Calculated properties

r2SCAN meta-GGA predicts that Ag2 Al3 Ga4 in P-1 has a DOS at the Fermi level of 0.29 per eV per atom.

r2SCAN meta-GGA predicts that Mo7 Ta3 in C2/m has a N_5d(EF) of Ta in states/(eV·Ta atom) of 0.29 and a N_4d(EF) of Mo in states/(eV·Mo atom) of 0.41.

r2SCAN meta-GGA gives CaCu2O4 in Pbcm an elastic shear modulus of 49.5 GPa, an elastic modulus (E) of 123 GPa, a lateral contraction ratio ν of 0.25, a volumetric mass density of 4.81 g/cm^3, an inverse volume compressibility of 74.3 GPa and a universal anisotropy index (5G_V/GR + KV/KR − 6) of 1.3.

r2SCAN meta-GGA predicts that C18 Mn13 Y10 in I-43m has a Js of 0.11 T and a P(EF) of -6 %.

r2SCAN+rVV10 gives Si1 Te4 Y5 in I4/m a cell volume per atom of 28.3 A^3/atom.

r2SCAN+rVV10 gives Cs2 Er2 Np1 Se6 in C2/m a net magnetic moment excluding 4f moments of 0.00 μB per formula unit.

r2SCAN+rVV10 shifted to the HSE06 gap gives C12H8CdN4O2 in P21/c a long-wavelength refractive index of 1.86, an electronic dielectric constant of 3.46, a n at 589 nm of 1.97, a long-wavelength Δn of 0.419, a birefringence (λ = 589 nm) of 0.527 and an Abbe's number of 7.4.

HSE06 hybrid DFT predicts that B2 Mg1 O6 Pb1 in R-3 has a theoretical energy band gap of 3.58 eV.

r2SCAN meta-GGA predicts that Ag1 Ca2 Ge3 in Fmmm has an interband ε2 at 0.5 eV of 12, an interband ε2 at 0.75 eV of 16, an interband ε2 at 1 eV of 18, an interband ε2 at 1.25 eV of 13, an interband ε2 at 1.5 eV of 13 and an interband ε2 at 2 eV of 16.

r2SCAN+rVV10 predicts that H2 Rb2 Se1 Te1 in Pm has a distance to the convex hull of 43 meV atom⁻¹, an energy of cohesion of 2.65 eV per atom, a volumetric mass density of 3.39 g/cm^3 and a formation enthalpy with spin-orbit coupling of -0.720 eV per atom.

r2SCAN+rVV10 gives the 119Sn Mössbauer parameters of Se5 Sn1 in C2/m a δIS (Sn, rel. to CaSnO3 or SnO2) of 1.37 mm/s, a ΔEQ(Sn) of 0.04 mm/s, an electric field gradient Vzz at Sn of -0.50 ×10²¹ V/m² and an EFG asymmetry parameter η at the Sn site of 0.62.

r2SCAN meta-GGA predicts that SrBi2ScO6 in R3 has a magnitude of the O spin magnetic moment with spin-orbit coupling of 0.13 Bohr magnetons and a total spin magnetization with SOC of 0.97 μB per formula unit.